wurtzite gallium mononitride (P63mc), Cu-on-Ga substitution (Cu_Ga), charge 0, spin 1, about Cs symmetry, nucleus: Ga with 4 N at 1.94 to 1.96 Å, 3.18 Å from the atom with the most spin by hybrid DFT (HSE06) (remark: the isotropic part lacks core polarization) -> ⁶⁹Ga principal hyperfine coupling constant (smallest in magnitude) -16.6 MHz, intermediate-magnitude principal value of the ⁶⁹Ga hyperfine tensor -20.6 MHz, principal value of A(⁶⁹Ga) with the greatest magnitude -21.6 MHz
InGaZnO4 (P2/m), Mg on Zn's site next to a vacancy of Zn, Ga and Zn ordered in rows, charge -1, spin 1/2, about C1 symmetry, nucleus: Ga with 4 O at 1.82 to 1.89 Å, 2.39 Å from the atom with the most spin by hybrid DFT (HSE06) (remark: this charge is never the stable one; the isotropic part lacks core polarization) -> ⁶⁹Ga principal hyperfine coupling constant (smallest in magnitude) -54.6 MHz, intermediate-magnitude principal value of the ⁶⁹Ga hyperfine tensor -57.2 MHz, principal value of A(⁶⁹Ga) with the greatest magnitude -58.5 MHz
beta-Ga2O3 (C2/m), C on O's site next to a vacancy of O, charge +1, spin 1/2, on the O site with 3 Ga at a mean 1.91 Å and the O site with 4 Ga at a mean 2.01 Å, about Cs symmetry, nucleus: Ga with 4 O at 1.84 to 1.88 Å, 3.17 Å from the atom with the most spin by hybrid DFT (HSE06) (remark: this charge is never the stable one; the isotropic part lacks core polarization) -> ⁶⁹Ga principal hyperfine coupling constant (smallest in magnitude) -11.3 MHz, intermediate-magnitude principal value of the ⁶⁹Ga hyperfine tensor -12.4 MHz, principal value of A(⁶⁹Ga) with the greatest magnitude -13.0 MHz
zinc-blende gallium monophosphide, phosphorus–gallium divacancy (V_P–V_Ga), charge -1, spin 1/2, about Cs symmetry, nucleus: Ga with 4 P at 2.36 to 2.38 Å, 3.71 Å from the atom with the most spin, mean of 2 alike by hybrid DFT (HSE06) (remark: this charge is never the stable one; the isotropic part lacks core polarization) -> ⁶⁹Ga principal hyperfine coupling constant (smallest in magnitude) 27.2 MHz, intermediate-magnitude principal value of the ⁶⁹Ga hyperfine tensor 27.7 MHz, principal value of A(⁶⁹Ga) with the greatest magnitude 33.7 MHz
ZB gallium monoarsenide, As vacancy (V_As), charge +2, spin 1/2, about C3v symmetry, nucleus: Ga with 4 As at 2.45 to 2.46 Å, 7.83 Å from the atom with the most spin, mean of 6 alike by hybrid DFT (HSE06) (remark: this charge is never the stable one; rough, as it's sensitive to the k-mesh; the isotropic part lacks core polarization) -> ⁶⁹Ga principal hyperfine coupling constant (smallest in magnitude) 12.0 MHz, intermediate-magnitude principal value of the ⁶⁹Ga hyperfine tensor 12.4 MHz, principal value of A(⁶⁹Ga) with the greatest magnitude 13.4 MHz